## Li3AcAs2 (space group P-3m1)
WC results
calculated minimum direct band gap: 0.876 eV

## Fe5Si (space group P-3m1, trigonal), biaxial ε∥ = -1%, (0001) plane
r2SCAN+rVV10 results
remark: doubtful
cell volume per atom: 11.2 A^3/atom

## Ca2UP2O10 (space group C2/m, monoclinic)
DFT-HSE06 results
calculated band gap: 4.13 eV

## Ba3IrO6 (space group C2/m, monoclinic), biaxial ε∥ = -1.2%, (010) plane
DFT-r2SCAN results
total magnetic moment per atom: 0.30 Bohr magnetons per atom

## AgCdAlTe3 (space group Cm, monoclinic), biaxial ε∥ = +1.6%, (001) plane
DFT-r2SCAN results
conduction-band effective mass: 0.12 m₀

## CuPtI6 (space group C2/m, monoclinic)
rev-vdW-DF2 results
ΔEf: -0.43 eV/atom

## CaPdGa (space group P21/c, monoclinic)
HISS results
calculated band gap: 0.00 eV

## Ga5NPAs3 (space group P1), P1 order with 45% unlike pairs
PET-OMat-S (machine-learned potential) results
aggregate compressional wave velocity VP: 5.149 km/s
isotropic aggregate VS: 3.042 km/s
θD from the mean sound velocity: 367.9 K